DFT results

NdCoAsO (P4/nmm) was studied in r²SCAN, where its average interband dielectric loss factor ε″ over the 800–2500 nm band equals 4.9.

AgRhSnS<sub>4</sub> (Imma) was studied in r²SCAN shifted to the HSE06 gap, where its calculated energy difference ΔE (absorption onset minus band gap) equals 0.39 eV, its E<sub>onset</sub> (direct absorption, α = 10/μm) equals 2.31 eV, its absorption coefficient at 589 nm from direct transitions equals 3.2 per μm and its ideal solar cell efficiency η (thickness L = 0.5 μm, direct absorption) equals 17.3 %.

C<sub>12</sub>H<sub>14</sub>N<sub>2</sub>O (P-1) was studied in r²SCAN+rVV10, where its m<sub>e</sub>* (4° from [100]) equals 1.3 m₀, its electron effective mass at 8° from the c axis equals 16 m₀ and its m<sub>e</sub>* (⊥ ac) equals 49 m₀.

Sr3CaMg8 (R3m) was studied in r²SCAN, where its ε′(633 nm) equals -13 and its imaginary part of the dielectric function at 633 nm equals 5.7.

Within r²SCAN+rVV10 shifted to the HSE06 gap, RbCrSnS<sub>4</sub> (Pm) is found to have a refractive index at 589 nm normal to the ab plane of 2.34, a n<sub>b</sub>(589 nm) of 2.72 and a RI at 589 nm (along a) of 2.75.

Within r²SCAN, CeY<sub>4</sub>N<sub>5</sub> (I4/m) is found to have a magnetic moment of 0.0 μ_B/atom.

Within r²SCAN, Ti<sub>3</sub>Ta<sub>3</sub>B<sub>4</sub> (Amm2) is found to have a magnetic moment of 0.0 μ_B/atom.

TiCoZn (Cmcm) was studied in r²SCAN, where its maximum spin moment within an atomic sphere equals 0.72 Bohr magnetons.

ScNiAl (Pnma) was studied in r²SCAN, where its Drude plasma frequency equals 3.51 eV, its root-mean-square Fermi velocity equals 4.08 ×10⁵ m/s, its ρλ equals 17.4 ×10⁻¹⁶ Ω m², its minimum unscreened plasma frequency equals 2.78 eV, its max. plasma freq. equals 3.89 eV and its product of resistivity and electron mean free path along the most favourable axis equals 14.2 ×10⁻¹⁶ Ω m².

Within r²SCAN, Ho3SbO3 (C2/m) is found to have an elastic shear modulus of 50.9 GPa, a tensile modulus of 133 GPa, a Poisson's ratio ν of 0.30, a ρ<sub>calc</sub> of 8.72 g/cm3, a modulus of hydrostatic compression of 111 GPa and a universal anisotropy index A^U of 0.13.

Within r²SCAN, ScZrIn2 (P4/mmm) is found to have a bulk resistivity times mean free path along the axis where the product is largest of 20.3 ×10⁻¹⁶ Ω m² and a degree of transport spin polarisation of 4 %.

Within r²SCAN+U, Li2CaNpF8 (C2) is found to have an energy separation between the spin-up and spin-down valence band maxima of 2.08 eV and a fully spin-polarised energy range at the bottom of the conduction band of 0.90 eV.